First-principles data

Ti5SbP2 (space group I4/mcm) by WC (remark: doubtful: it includes the strain energy of another functional's geometry) → E_form -1.1 eV per atom
ScZnIn2 (space group No. 63) by r²SCAN+rVV10 → E_form -0.3 eV per atom
Hf2Pt2AlBi (space group No. 122) by r2SCAN meta-GGA → E_form -1.0 eV per atom
Pt5Ag3 (space group No. 38) by DFT (PBEsol) → E_form 0.0 eV per atom
Ag2Zn2TeO6 (space group No. 12) by DFT-LDA (remark: doubtful: it includes the strain energy of another functional's geometry) → E_form -1.2 eV per atom
Mg4Y5Zn (space group No. 123) by vdW-DF3-opt1 → E_form -0.2 eV per atom
Bi2In2Sb2Te9 (space group No. 8) by r²SCAN+D3(BJ) → E_form -0.3 eV per atom
Ni3PtSi4Ge4 (space group No. 139) by r2SCAN meta-GGA → E_form -0.3 eV per atom
LaAu2Zn2 (space group No. 139) by r2SCAN meta-GGA → E_form -0.6 eV per atom
Sc3Cu2Zn (space group P4/mmm) by revTPSS (remark: doubtful: it includes the strain energy of another functional's geometry) → E_form -0.3 eV per atom
Mg5Bi (space group No. 189) by AM05 (remark: doubtful: it includes the strain energy of another functional's geometry) → E_form 0.0 eV per atom
Zn6Te5Se (space group No. 23) by DFT (PBEsol) → E_form -0.3 eV per atom
CaGa2B2O7 (space group No. 167) by SCAN (remark: doubtful: it includes the strain energy of another functional's geometry) → E_form -2.6 eV per atom
In2GaTe2Se (space group No. 107) by SevenNet-0 (machine-learned potential) → E_form -0.3 eV per atom
Cu5Au3In (space group No. 44) by DFT (PBEsol) → E_form 0.0 eV per atom
BaSrTl2I6 (space group No. 146) by r2SCAN meta-GGA → E_form -1.6 eV per atom
CaCrMoO6 (space group Cm) by LAK (remark: doubtful: it includes the strain energy of another functional's geometry) → E_form -2.4 eV per atom
AlBSb2 (space group No. 122) by PET-OMat-S (machine-learned potential) → E_form 0.4 eV per atom
CuAgAl2S3Te (space group No. 1) by DFT-LDA → E_form -0.7 eV per atom
Sr6SnGeO2 (space group Imm2) by HSE06 hybrid DFT → E_form -1.5 eV per atom
La4PdZn (space group P4/mcc) by DFT (PBEsol) → E_form -0.3 eV per atom
RbHgTlCl6 (space group No. 149) by OFR2 (remark: doubtful: it includes the strain energy of another functional's geometry) → E_form -1.1 eV per atom
Ag2CdSnS4 (space group Pmn21) by DFT (PBEsol) → E_form -0.3 eV per atom; vs experiment: Ag2CdSnS4 (phase not stated): formation enthalpy = -383.3 kJ/mol (298 K)
Mn6Fe3CoNi2 (space group No. 8) by MACE-MPA-0 (machine-learned potential) → E_form 0.0 eV per atom
SrSb2 (space group No. 11) by DFT (PBEsol) → E_form -0.7 eV per atom
NaCdAs (space group No. 62) by PET-MAD-S 1.6 (machine-learned potential) → E_form -0.5 eV per atom
Mg2Hg4S2TeSe3 (space group No. 1) by HSE06 hybrid DFT → E_form -0.6 eV per atom
V2Se3SH2 (space group No. 6) by rev-vdW-DF2 → E_form -0.6 eV per atom
Zn3Ta2O8 (space group No. 15) by r2SCAN meta-GGA → E_form -2.4 eV per atom
CaMg5La4 (space group No. 123) by r²SCAN+D3(BJ) → E_form -0.1 eV per atom
Sc2Ir (space group No. 227) by PET-MAD-S 1.6 (machine-learned potential) → E_form -0.8 eV per atom
Sc3Rh2Al (space group No. 123) by HSE06 hybrid DFT (remark: doubtful: it includes the strain energy of another functional's geometry) → E_form -1.0 eV per atom